DFT results

At the harmonic transition-state theory on RPBE//rev-vdW-DF2 level, the dissociation step SiOC(CF3)(CHC(CF3)(O))(a) → hfac(a) + Si(a) at the (0001) face of Ru (hfac: hexafluoroacetylacetonate) shows a log10(k_1/s⁻¹), forward step, T = 200 °C of 7.3, a log10(k_1/s⁻¹), forward step, T = 300 °C of 8.3, a log10(k_1/s⁻¹), forward step, T = 400 °C of 9.0 and a log10 of the backward rate constant in site⁻¹ s⁻¹ at 300 °C and unit coverages of 8.3. According to harmonic transition-state theory on optB88-vdW//rev-vdW-DF2, SiBr3N(CH3)2(ads) → SiBr2N(CH3)2(ads) + Br(ads) on Si-terminated tetragonal MoSi2(112) (remark: the same calculation in rev-vdW-DF2 missed its lab check on barriers) has a log10(k_1/s⁻¹), forward step, T = 200 °C of 6.4, a log10(k_1/s⁻¹), forward step, T = 300 °C of 7.5, a log10(k_1/s⁻¹), forward step, T = 400 °C of 8.3, a log10 of the backward rate constant in site⁻¹ s⁻¹ at 300 °C and unit coverages of -5.5 and a reactive sticking coefficient at 300 °C (log10) of -2.2. According to harmonic transition-state theory on r2SCAN+rVV10//rev-vdW-DF2, bond scission in RhCl(PF3)* to give RhCl* and PF3* on Rh(111) with a pre-existing CN adlayer of density 2.0 nm⁻² (1.01 nm² cell) (remark: the same calculation in rev-vdW-DF2 missed its lab check on clean surfaces' barriers; the barrier may be too high, as the path starts above the reactants' lowest state; the slab's lower magnetic state isn't used) has a log10(k_1/s⁻¹), forward step, T = 200 °C of 1.5, a log10(k_1/s⁻¹), forward step, T = 300 °C of 3.6, a log10(k_1/s⁻¹), forward step, T = 400 °C of 5.0 and a log10 of the backward rate constant in site⁻¹ s⁻¹ at 300 °C and unit coverages of 0.0. According to harmonic transition-state theory on rev-vdW-DF2, the bond-breaking step that turns adsorbed CH2CCHCCH into adsorbed CH2CCHCC plus hydrogen adatom on Al/Rh-terminated RhAl(110) (remark: this method missed its lab check on barriers) has a log10(k_1/s⁻¹), forward step, T = 200 °C of 2.1, a log10(k_1/s⁻¹), forward step, T = 300 °C of 4.1, a log10(k_1/s⁻¹), forward step, T = 400 °C of 5.5, a log10 of the backward rate constant in site⁻¹ s⁻¹ at 300 °C and unit coverages of 7.2 and a reactive sticking coefficient at 300 °C (log10) of 0.0. At the harmonic transition-state theory on RPBE//rev-vdW-DF2 level, AlH(CH3)2F* + IrF5* → Ir(CH3)F5* + AlH(CH3)F* on IrAl(110) (Al/Ir termination) (remark: a bond is so stretched that an adsorbate may be little more than its pieces; the barrier may be far too high, as the path may not begin at the reactant's lowest pose; only an estimate, as no saddle converged) shows a log10 of the forward rate coefficient in s⁻¹ per surface site at 200 °C, for unit coverages of the reactants of -10.0, a log10 of the forward rate coefficient in s⁻¹ per surface site at 300 °C, for unit coverages of the reactants of -5.7, a log10 of the forward rate coefficient in s⁻¹ per surface site at 400 °C, for unit coverages of the reactants of -2.7 and a log10 of the backward rate constant in site⁻¹ s⁻¹ at 300 °C and unit coverages of -4.1. According to harmonic transition-state theory on r2SCAN+rVV10//rev-vdW-DF2, the bond-breaking step that turns adsorbed AlH3Cl into adsorbed AlH3 plus chlorine adatom on Al/Ni-terminated NiAl(110) (remark: the same calculation in rev-vdW-DF2 missed its lab check on barriers; no saddle was found on the path) has a log10(k_1/s⁻¹), forward step, T = 200 °C of 6.3, a log10(k_1/s⁻¹), forward step, T = 300 °C of 7.5 and a log10(k_1/s⁻¹), forward step, T = 400 °C of 8.4. At the harmonic transition-state theory on RPBE//rev-vdW-DF2 level, *CH3CHCH3 → *CH3CCH3 + *H over W(110) shows a log10(k_1/s⁻¹), forward step, T = 200 °C of 8.3, a log10(k_1/s⁻¹), forward step, T = 300 °C of 9.1, a log10(k_1/s⁻¹), forward step, T = 400 °C of 9.7 and a log10 of the backward rate constant in site⁻¹ s⁻¹ at 300 °C and unit coverages of 5.8. At the harmonic transition-state theory on r2SCAN+rVV10//rev-vdW-DF2 level, the *BH2N(C(CH3)(NCH(CH3)2))(CH(CH3)2) → *iPr-amd + *BH2 step on cobalt (0001) (iPr-amd: N,N'-diisopropylacetamidinate) (remark: the same calculation in rev-vdW-DF2 missed its lab check on barriers) shows a log10(k_1/s⁻¹), forward step, T = 200 °C of 2.4, a log10(k_1/s⁻¹), forward step, T = 300 °C of 4.3, a log10(k_1/s⁻¹), forward step, T = 400 °C of 5.7, a log10 of the backward rate constant in site⁻¹ s⁻¹ at 300 °C and unit coverages of 9.9 and a reactive sticking coefficient at 300 °C (log10) of 0.0.